First-principles data

* CH2OH adsorbed on the (110) facet of Mo3Si with Si as the terminating layer: rev-vdW-DF2 shortest C-Si distance (adsorbate C, surface Si) 1.94 Å, shortest O-Mo distance (adsorbate O, surface Mo) 2.34 Å, C–H bond length in the adsorbate 1.10 Å, C–O bond length in the adsorbate 1.47 Å, O–H bond length in the adsorbate 0.98 Å
* cyclo[C(CH3)CH2CH2CHCH] adsorbed on Si-terminated PtSi(011) (axes b < a < c): rev-vdW-DF2 shortest C-Si distance (adsorbate C, surface Si) 1.92 Å, shortest C-Pt distance (adsorbate C, surface Pt) 2.29 Å, longest C–C bond in the adsorbed species 1.55 Å
* SiHOC(CH3)(CHC(CH3)(O)) adsorbed on Ni/Si-terminated NiSi(010) (axes b < a < c): rev-vdW-DF2 shortest C-Si distance (adsorbate C, surface Si) 1.99 Å, shortest O-Si distance (adsorbate O, surface Si) 1.68 Å, shortest Si-Ni distance (adsorbate Si, surface Ni) 2.25 Å, shortest bond between an Si atom of the adsorbate and an Si atom of the surface 2.40 Å, longest C–C bond in the adsorbed species 1.54 Å, d_max(C-O) within the adsorbate 1.46 Å
* CHCCH on Si-terminated CoSi2(111) with 16.1 preadsorbed Si atoms per nm², simulation cell of 1.12 nm² in the surface plane: rev-vdW-DF2 shortest C-Si distance (adsorbate C, surface Si) 1.89 Å, C–H bond length in the adsorbate 1.09 Å, longest C–C bond in the adsorbed species 1.32 Å
* CH3N(CH2)CHCH(CH3)O adsorbed on the (111) facet of NiSi2 with Si as the terminating layer: rev-vdW-DF2 shortest C-Si distance (adsorbate C, surface Si) 2.00 Å, shortest O-Si distance (adsorbate O, surface Si) 1.68 Å, d_max(C-N) within the adsorbate 1.46 Å, longest C–C bond in the adsorbed species 1.55 Å, C–O bond length in the adsorbate 1.43 Å
* HCHO adsorbed on Mo/Si-terminated tetragonal MoSi2(110): rev-vdW-DF2 shortest C-Si distance (adsorbate C, surface Si) 1.94 Å, shortest C-Mo distance (adsorbate C, surface Mo) 2.61 Å, shortest H-Mo distance (adsorbate H, surface Mo) 2.14 Å, shortest O-Si distance (adsorbate O, surface Si) 1.78 Å, shortest O-Mo distance (adsorbate O, surface Mo) 2.38 Å, d_max(C-H) within the adsorbate 1.15 Å